First-principles data

tetradymite-type Sb2SeTe2 (R-3m), +2.25% uniaxial strain along [11-20] / SevenNet-0+D3(BJ) (machine-learned potential) / strain energy per atom 1.602 meV per atom / uniaxial tensile stress (negative in compression) 0.778 GPa
orthorhombic Ni10Zn3Si3 (Amm2, orthorhombic), +1.5% biaxial strain in the (010) plane / MACE-MPA-0 (machine-learned potential) / strain energy per atom 1.775 meV per atom / average in-plane stress (tensile positive) 1.609 GPa
hexagonal HfSiC2 (P63mc, hexagonal), +1.5% biaxial strain in the (10-10) plane, other dimensions held / r2SCAN meta-GGA / strain energy per atom 7.353 meV per atom / average in-plane stress (tensile positive) 5.810 GPa
tetragonal Ba2ZrTiO6 (P4/mmm, tetragonal), +1.2% biaxial strain in the (001) plane / MACE-MPA-0 (machine-learned potential) / strain energy per atom 3.805 meV per atom / average in-plane stress (tensile positive) 3.480 GPa